Computed values

| crystal | case | method | remark | E_sol (from bixbyite Gd2O3, releasing m-HfO2) [eV per Gd] | ΔE_vac(doped) − ΔE_vac(undoped), both taken as the originally higher-E_vac face minus the originally lower one [eV] |
|---|---|---|---|---|---|
| free-standing Hf0.5Zr0.5O2 slab (parent phase: monoclinic P21/c, orientation: (001), cation layers: 6) | Hf and Zr in alternate planes, 2×1 cell, bare, doped with 2 Gd for Hf and 1 O vacancy per 53 Å² cell, dopants in the second cation layer at the face with the lower vacuum level before doping | LDA on r²SCAN+rVV10 geometries | not checked against measurements; includes a lasting rearrangement of the host | 0.427 | 0.52 |